First-principles data

Crystal	Case	Method	Remark	O–Si bond length [Å]	O–Ta(ads) bond length [Å]
hydroxylated α-cristobalite SiO2(101) (single silanols, 4.9 OH/nm²)	surface O atom (bonded to Si, and to Ta of the adsorbate; 0.3 Å below the adsorbate-free surface's top heavy atom) beside the adsorbed product of the step O-TaCl4* + AlMe3 → O-TaMeCl3* + AlMe2Cl (earlier: TaCl5 binds at O-H and loses Cl as HCl), areal coverage of 0.61 per square nanometer	r2SCAN+rVV10	the product may have lower forms	1.65	1.88